| formula | system | theory | remark | ionization energy of occupied level 1, counted from the highest, degenerate levels grouped [eV] | ionization energy of occupied level 2, counted from the highest, degenerate levels grouped [eV] | ionization energy of occupied level 3, counted from the highest, degenerate levels grouped [eV] | ionization energy of occupied level 4, counted from the highest, degenerate levels grouped [eV] | ionization energy of occupied level 5, counted from the highest, degenerate levels grouped [eV] | ionization energy of occupied level 6, counted from the highest, degenerate levels grouped [eV] |
|---|---|---|---|---|---|---|---|---|---|
| gaseous AsMe3 | name: trimethylarsine | G0W0@ωB97X-D3(BJ)//ωB97X-D3(BJ) | - | 8.7 | 11.1 | 13.9 | 14.6 | 14.9 | 17.6 |
| gaseous GaMe2(PH3) | name: dimethyl(phosphine)gallium | G0W0@ωB97X-D3(BJ)//ωB97X-D3(BJ) | not checked against measurements | 6.1 | 9.2 | 9.6 | 10.4 | 10.6 | 13.3 |